First-principles data

Al3Ni2 [P-3m1], migration of the N interstitial, in the slowest direction, along [001] by PBEsol + harmonic transition-state theory on rescaled r²SCAN geometries and vibrations (remark: not checked against measurements; the lowest interstitial has a host atom off its site, which may take a high barrier to reach; in the undisturbed crystal it would dissolve less, bind to vacancies more strongly and perhaps move faster; the barrier within one plane is at rougher settings; one hop wasn't confirmed by a DFT saddle, so a barrier may be higher; reaching this path from the most stable site may cost more) → log₁₀ D (D in m²/s) at 100 °C -31.8, log₁₀ D (D in m²/s) at 400 °C -20.5, log₁₀ D (D in m²/s) at 800 °C -15.3, Arrhenius activation energy E_a of diffusion at 400 °C 1.87 eV, log₁₀ of the diffusivity prefactor in m²/s at 400 °C -6.5
tungsten carbide [P-6m2], migration of the O interstitial, in the slowest direction, nearly isotropic by r²SCAN + harmonic transition-state theory (remark: not checked against measurements; a lower path may have been missed; most of the impurity would be trapped at vacancies, so a measured diffusivity would be lower) → log₁₀ D (D in m²/s) at 100 °C -44.3, log₁₀ D (D in m²/s) at 400 °C -27.0, log₁₀ D (D in m²/s) at 800 °C -19.0, Arrhenius activation energy E_a of diffusion at 400 °C 2.88 eV, log₁₀ of the diffusivity prefactor in m²/s at 400 °C -5.5
tantalum carbide [Fm-3m], migration of the I interstitial, at rest I takes a site of C and pushes that atom out by PBEsol + harmonic transition-state theory on rescaled r²SCAN geometries and vibrations (remark: not checked against measurements; the small cell strains the interstitial, raising its energy; the small cell strains the saddle, raising its energy; a lower path may have been missed; most of the impurity would be trapped at vacancies, so a measured diffusivity would be lower) → log₁₀ D (D in m²/s) at 100 °C -78.3, log₁₀ D (D in m²/s) at 400 °C -46.5, log₁₀ D (D in m²/s) at 800 °C -31.8, Arrhenius activation energy E_a of diffusion at 400 °C 5.28 eV, log₁₀ of the diffusivity prefactor in m²/s at 400 °C -7.0
tantalum nitride [P-62m], migration of the O interstitial, on the way O takes a site of N and pushes that atom out, in the fastest direction, within the (001) plane by PBEsol + harmonic transition-state theory on rescaled r²SCAN geometries and vibrations (remark: not checked against measurements; a lower path may have been missed) → log₁₀ D (D in m²/s) at 100 °C -69.3, log₁₀ D (D in m²/s) at 400 °C -40.6, log₁₀ D (D in m²/s) at 800 °C -27.4, Arrhenius activation energy E_a of diffusion at 400 °C 4.77 eV, log₁₀ of the diffusivity prefactor in m²/s at 400 °C -5.0
AlTi2C [P6_3/mmc], migration of the Cl interstitial, in the fastest direction, within the (001) plane by RPBE + harmonic transition-state theory on rescaled r²SCAN geometries and vibrations (remark: not checked against measurements; one saddle of the network is mostly a move of host atoms, with an assumed prefactor; a lower path may have been missed; most of the impurity would be trapped at vacancies, so a measured diffusivity would be lower) → log₁₀ D (D in m²/s) at 100 °C -19.7, log₁₀ D (D in m²/s) at 400 °C -13.4, log₁₀ D (D in m²/s) at 800 °C -10.4, Arrhenius activation energy E_a of diffusion at 400 °C 1.05 eV, log₁₀ of the diffusivity prefactor in m²/s at 400 °C -5.5
tantalum diboride [P6/mmm], migration of the C interstitial, in the slowest direction, along [001] by r²SCAN + harmonic transition-state theory (remark: not checked against measurements; the real crystal is probably full of vacancies, unlike this ideal one; most of the impurity would be trapped at vacancies, so a measured diffusivity would be lower) → log₁₀ D (D in m²/s) at 100 °C -17.6, log₁₀ D (D in m²/s) at 400 °C -12.4, log₁₀ D (D in m²/s) at 800 °C -10.1, Arrhenius activation energy E_a of diffusion at 400 °C 0.85 eV, log₁₀ of the diffusivity prefactor in m²/s at 400 °C -6.1
hafnium diboride [P6/mmm], migration of the O interstitial, in the slowest direction, within the (001) plane by r²SCAN+rVV10 + harmonic transition-state theory on rescaled r²SCAN geometries and vibrations (remark: not checked against measurements; most of the impurity would be trapped at vacancies, so a measured diffusivity would be lower) → log₁₀ D (D in m²/s) at 100 °C -20.8, log₁₀ D (D in m²/s) at 400 °C -14.5, log₁₀ D (D in m²/s) at 800 °C -11.6, Arrhenius activation energy E_a of diffusion at 400 °C 1.04 eV, log₁₀ of the diffusivity prefactor in m²/s at 400 °C -6.7
molybdenum mononitride [Pnma], migration of the C interstitial, at rest C takes a site of N and pushes that atom out, in the fastest direction, along [001] by PBEsol + harmonic transition-state theory on rescaled r²SCAN geometries and vibrations (remark: not checked against measurements; a lower path may have been missed; most of the impurity would be trapped at vacancies, so a measured diffusivity would be lower; reaching this path from the most stable site may cost more) → log₁₀ D (D in m²/s) at 100 °C -52.1, log₁₀ D (D in m²/s) at 400 °C -31.7, log₁₀ D (D in m²/s) at 800 °C -22.3, Arrhenius activation energy E_a of diffusion at 400 °C 3.38 eV, log₁₀ of the diffusivity prefactor in m²/s at 400 °C -6.4
zirconium disilicide [Cmcm], migration of the S interstitial, at rest S takes a site of Si and pushes that atom out, in the slowest direction, along [010] by r²SCAN + harmonic transition-state theory (remark: not checked against measurements; one saddle of the network is mostly a move of host atoms, with an assumed prefactor; most of the impurity would be trapped at vacancies, so a measured diffusivity would be lower) → log₁₀ D (D in m²/s) at 100 °C -37.4, log₁₀ D (D in m²/s) at 400 °C -23.8, log₁₀ D (D in m²/s) at 800 °C -17.5, Arrhenius activation energy E_a of diffusion at 400 °C 2.26 eV, log₁₀ of the diffusivity prefactor in m²/s at 400 °C -6.8
IrAl [Pm-3m], Ar migration by the interstitial mechanism by PBEsol + harmonic transition-state theory on rescaled r²SCAN geometries and vibrations (remark: not checked against measurements; the real crystal is probably full of vacancies, unlike this ideal one; the small cell strains the interstitial, raising its energy; the small cell strains the saddle, raising its energy; most of the impurity would be trapped at vacancies, so a measured diffusivity would be lower) → log₁₀ D (D in m²/s) at 100 °C -12.3, log₁₀ D (D in m²/s) at 400 °C -9.9, log₁₀ D (D in m²/s) at 800 °C -8.8, Arrhenius activation energy E_a of diffusion at 400 °C 0.39 eV, log₁₀ of the diffusivity prefactor in m²/s at 400 °C -7.0
one additional N atom incorporated in an amorphous Ta75Si25 matrix, mean over cells, no tunneling by r²SCAN + harmonic transition-state theory (remark: not checked against measurements; the glass itself settled at a site, which makes this unsure; a most stable site has a host atom moved to another place, and a lower one may have been missed; for H in metallic glasses such barriers are mostly above the measured ones; a learned potential made the glass; may be off by several orders of magnitude) → log₁₀(D/m² s⁻¹) at 25 °C -49.7, log₁₀(D/m² s⁻¹) at 100 °C -41.0, log₁₀(D/m² s⁻¹) at 400 °C -25.6
titanium diboride [P6/mmm], migration of the F interstitial, in the slowest direction, along [001] by r²SCAN+rVV10 + harmonic transition-state theory on rescaled r²SCAN geometries and vibrations (remark: not checked against measurements; most of the impurity would be trapped at vacancies, so a measured diffusivity would be lower) → log₁₀ D (D in m²/s) at 100 °C -38.2, log₁₀ D (D in m²/s) at 400 °C -23.7, log₁₀ D (D in m²/s) at 800 °C -17.0, Arrhenius activation energy E_a of diffusion at 400 °C 2.40 eV, log₁₀ of the diffusivity prefactor in m²/s at 400 °C -5.7